First-principles data

HISS gives a Si dangling bond (backed by two N and one O) with added H near the interface of Si4O5N2 on Si(001) (4.1 angstroms inside the Si4O5N2 (amorphous) from interface 1) (remark: one site in one model; a lower structure may be missing; not checked against measurements) an energy released on binding a free H atom, with the defect in charge state 0 both before and after of 3.03 eV, a dissociation energy to release a free H atom with the Fermi level at the VBM of Si (positive if bound) of 2.98 eV, a binding energy Eb with respect to a free H atom (EF at Si mid-gap, Eb > 0 if bound) of 3.03 eV and an Eb vs. free H atom (EF = EC of Si, positive if bound) of 3.03 eV. r²SCAN predicts that a Si dangling bond (backed by three O) with added H near the interface of nitrided SiO2 on Si(110) (6.1 angstroms inside the SiO2 (amorphous) from interface 1) (remark: one site in one model; a lower structure may be missing; the same calculation in HSE06 missed its lab check) has an energy released on binding a free H atom, with the defect in charge state 0 both before and after of 4.22 eV, a dissociation energy to release a free H atom with the Fermi level at the VBM of Si (positive if bound) of 4.13 eV, a binding energy Eb with respect to a free H atom (EF at Si mid-gap, Eb > 0 if bound) of 4.22 eV and an Eb vs. free H atom (EF = EC of Si, positive if bound) of 4.22 eV. r²SCAN predicts that near-interface Al_Zn plus H in an a-HfO2/a-InGaZn4O7 stack (0.1 angstroms inside the InGaZn4O7 (amorphous) from interface 1) (remark: one site in one model; not checked against measurements) has a binding energy of H relative to a free H atom (positive if bound), Fermi level at the VBM of amorphous InGaZn4O7 of 4.44 eV, a binding energy Eb referenced to an isolated H atom, positive for a bound state, for the Fermi level at the middle of the amorphous InGaZn4O7 band gap of 3.78 eV and a binding energy with respect to atomic H (positive = exothermic binding) at EF = EC of amorphous InGaZn4O7 of 3.12 eV. r²SCAN gives an O vacancy with added H near the interface of amorphous Al2O3 on amorphous InGaZnO4 (2.0 Å into the amorphous Al2O3 from interface 1) (remark: one site in one model; not checked against measurements) an energy released on binding a free H atom, with the defect in charge state +1 both before and after of 3.65 eV. r²SCAN gives near-interface Hf_Ga plus H in an a-Al2O3/a-InGa3Zn2O8 stack (2.2 angstroms inside the InGa3Zn2O8 (amorphous) from interface 1) (remark: one site in one model; not checked against measurements) a binding energy of H relative to a free H atom (positive if bound), Fermi level at the VBM of amorphous InGa3Zn2O8 of 4.65 eV, a binding energy Eb referenced to an isolated H atom, positive for a bound state, for the Fermi level at the middle of the amorphous InGa3Zn2O8 band gap of 3.79 eV and a binding energy with respect to atomic H (positive = exothermic binding) at EF = EC of amorphous InGa3Zn2O8 of 2.94 eV. HSE06 predicts that a Si dangling bond (backed by two O and one Si) with added H near the interface of SiO2 on Si0.75Ge0.25(110) strained to Si (1.4 angstroms inside the SiO2 (amorphous) from interface 1) (remark: one site in one model; a lower structure may be missing; this method missed its lab check) has an energy released on binding a free H atom, with the defect in charge state 0 both before and after of 3.80 eV, a binding energy (BE) relative to gas-phase atomic H (EF − E_VBM = 0 in Si0.75Ge0.25, positive means bound) of 3.45 eV, an E_bind(H) (isolated-atom reference, exothermic positive, EF at midgap of Si0.75Ge0.25) of 3.80 eV and an energy released on binding a free H atom with the Fermi level at the bottom of the Si0.75Ge0.25 conduction band of 3.80 eV. HISS predicts that near-interface Mg_Zn plus H in an a-Al2O3/a-InGaZn4O7 stack (2.4 angstroms inside the InGaZn4O7 (amorphous) from interface 1) (remark: one site in one model; not checked against measurements) has a binding energy of H relative to a free H atom (positive if bound), Fermi level at the VBM of amorphous InGaZn4O7 of 5.66 eV, a binding energy Eb referenced to an isolated H atom, positive for a bound state, for the Fermi level at the middle of the amorphous InGaZn4O7 band gap of 3.96 eV and a binding energy with respect to atomic H (positive = exothermic binding) at EF = EC of amorphous InGaZn4O7 of 2.27 eV. r²SCAN predicts that near-interface W_In plus H in an a-HfO2/a-In3GaZn2O8 stack (1.3 angstroms inside the In3GaZn2O8 (amorphous) from interface 1) (remark: one site in one model; includes a wider rearrangement of the stack; its depth differs with its charge; not checked against measurements) has a binding energy of H relative to a free H atom (positive if bound), Fermi level at the VBM of amorphous In3GaZn2O8 of 4.18 eV, a binding energy Eb referenced to an isolated H atom, positive for a bound state, for the Fermi level at the middle of the amorphous In3GaZn2O8 band gap of 3.59 eV and a binding energy with respect to atomic H (positive = exothermic binding) at EF = EC of amorphous In3GaZn2O8 of 3.00 eV. r²SCAN predicts that a Ga dangling bond (backed by three N) with added H near the interface of Al2O3 on Al0.25Ga0.75N(0001) (distance from interface 1 0.8 Å, within Al0.25Ga0.75N, (0001) Ga-face in contact with Al2O3) (remark: one site in one model; a lower structure may be missing; not checked against measurements) has an energy released on binding a free H atom, with the defect in charge state 0 both before and after of 3.26 eV, an E_bind(H) (isolated-atom reference, exothermic positive, EF at midgap of Al0.25Ga0.75N) of 2.40 eV and an energy released on binding a free H atom with the Fermi level at the bottom of the Al0.25Ga0.75N conduction band of 3.18 eV. HSE06 predicts that an O vacancy with added H near the interface of SiO2 on 4H-SiC(11-20) (0.6 angstroms inside the SiO2 (amorphous) from interface 1) (remark: one site in one model; the passivant doesn't stay bonded at the defect; not checked against measurements) has an energy released on binding a free H atom, with the defect in charge state +2 both before and after of 2.73 eV, an energy released on binding a free H atom, with the defect in charge state +1 both before and after of 3.50 eV, an energy released on binding a free H atom, with the defect in charge state 0 both before and after of 1.91 eV, a H binding energy Eb (vs. free atom, positive = bound, EF at the 4H-SiC VBM) of 3.50 eV, an energy gain on capture of a neutral H atom from vacuum (Fermi level at the centre of the 4H-SiC gap, positive if exothermic) of 2.06 eV and an energy released on binding a free H atom with the Fermi level at the bottom of the 4H-SiC conduction band of 3.39 eV. HISS gives a complex of one indium vacancy and one added hydrogen atom near the boundary between an amorphous Al2O3 film and bixbyite-phase In2O3(001) (3.7 Å past interface 1 into the bixbyite In2O3) (remark: one site in one model; not checked against measurements) an energy released on binding a free H atom, with the defect in charge state +1 both before and after of 5.46 eV, an energy released on binding a free H atom, with the defect in charge state 0 both before and after of 4.55 eV, an energy released on binding a free H atom, with the defect in charge state -1 both before and after of 5.71 eV, an energy released on binding a free H atom, with the defect in charge state -2 both before and after of 5.73 eV, a H binding energy Eb (vs. free atom, EF at the bixbyite In2O3 VBM, positive = bound) of 6.62 eV and a binding energy with respect to free atomic hydrogen for a mid-gap Fermi level in bixbyite-type In2O3 (positive means favourable) of 5.11 eV. HISS gives a Ga dangling bond (backed by three N) with added H near the interface of SiO2 on the polar faces of Al0.25Ga0.75N (cation-polar (0001) Al0.25Ga0.75N/SiO2 interface #1, site 0.5 Å into Al0.25Ga0.75N) (remark: one site in one model; a lower structure may be missing; the passivant doesn't stay bonded at the defect; the defect moves or rebonds away from this site; not checked against measurements) a binding energy (BE) relative to gas-phase atomic H (EF − E_VBM = 0 in Al0.25Ga0.75N, positive means bound) of 4.59 eV and an E_bind(H) (isolated-atom reference, exothermic positive, EF at midgap of Al0.25Ga0.75N) of 2.29 eV. HSE06 gives V_O–H complex near the a-Al2O3/a-In3GaZn2O8 interface (1.3 angstroms inside the Al2O3 (amorphous) from interface 1) (remark: one site in one model; includes a wider rearrangement of the stack; not checked against measurements) an energy released on binding a free H atom, with the defect in charge state +1 both before and after of 3.62 eV. HISS predicts that near-interface N_O plus H in an a-HfO2/a-InGa3Zn2O8 stack (6.4 angstroms inside the InGa3Zn2O8 (amorphous) from interface 1) (remark: one site in one model; includes a wider rearrangement of the stack; its depth differs with its charge; not checked against measurements) has a binding energy of H relative to a free H atom (positive if bound), Fermi level at the VBM of amorphous InGa3Zn2O8 of 6.50 eV. HISS predicts that a Ga dangling bond (backed by two As and one O) with added H near the interface of Al2O3 on cation-terminated In0.5Ga0.5As(001) (depth 0.3 Å in In0.5Ga0.5As from interface 2, between its lower cation-terminated (001) face and Al2O3) (remark: one site in one model; a lower structure may be missing; not checked against measurements) has an energy released on binding a free H atom, with the defect in charge state 0 both before and after of 3.14 eV, a binding energy (BE) relative to gas-phase atomic H (EF − E_VBM = 0 in In0.5Ga0.5As, positive means bound) of 1.75 eV, an E_bind(H) (isolated-atom reference, exothermic positive, EF at midgap of In0.5Ga0.5As) of 2.17 eV and an energy released on binding a free H atom with the Fermi level at the bottom of the In0.5Ga0.5As conduction band of 2.59 eV. r²SCAN gives a Si dangling bond (backed by three Si) with added H near the interface of Al2O3 on Si(001) (0.6 Å into the Si from interface 2, the lower (001) face of Si against Al2O3) (remark: one site in one model; a lower structure may be missing; the same calculation in HSE06 missed its lab check) an energy released on binding a free H atom, with the defect in charge state 0 both before and after of 3.49 eV, a dissociation energy to release a free H atom with the Fermi level at the VBM of Si (positive if bound) of 3.49 eV, a binding energy Eb with respect to a free H atom (EF at Si mid-gap, Eb > 0 if bound) of 3.49 eV and an Eb vs. free H atom (EF = EC of Si, positive if bound) of 3.23 eV.